First-principles data

When an oxygen interstitial defect adjacent to beryllium replacing silicon in 4H-silicon carbide (P63mc, no. 186) (4H polytype, charge -1, spin 1/2, on the quasi-cubic site of Si, about Cs symmetry, nucleus: Si with 4 C at 1.81 to 1.88 Å, 1.81 Å from the atom with the most spin, mean of 2 alike) is calculated with DD-PBE0 on HSE06 geometries, the net spin on the atom (in its Voronoi cell) is 0.009 electrons.
When zirconium replacing hafnium in ferroelectric orthorhombic hafnia (charge -1, spin 1/2, about C1 symmetry, nucleus: Zr with 7 O at 2.10 to 2.29 Å, part of the defect and with the most spin) is calculated with r2SCAN on HSE06 geometries (remark: the electron may be partly the host's own), the net spin on the atom (in its Voronoi cell) is 0.429 electrons.